Calculated properties

Ru(0001) (clean surface), reaction [C2F3O2]* + Ru(tmm)(CO)3 → [C2F3O2]Ru(tmm)(CO)2* + CO (Ru(tmm)(CO)3 = tricarbonyl(trimethylenemethane)ruthenium) at a full inhibitor layer of CF3COOH (bound by CF3COOH → C2O2F3* + ½ H2; 6.3 per nm²), less one molecule per cell,, 1.57 nm² cell, gas at 10 Pa by transition-state theory on r²SCAN+rVV10 (remark: not checked against measurements; a higher saddle may lie on the way; an unconfirmed saddle; the separated products may be too high; with estimated vibrations) → base-10 logarithm of the per-site net rate in s⁻¹ at 150 °C, assuming no competing reactions -29.4, base-10 logarithm of the per-site net rate in s⁻¹ at 250 °C, assuming no competing reactions -24.0, base-10 logarithm of the per-site net rate in s⁻¹ at 350 °C, assuming no competing reactions -20.4
adsorbed CH₃C(CH₃)N on Al-terminated Al₃Ta(110) by rev-vdW-DF2 → shortest N–Al bond length between adsorbate and surface 1.94 Å, carbon–carbon bond length in the adsorbate 1.50 Å, d(C–N) in the adsorbate 1.29 Å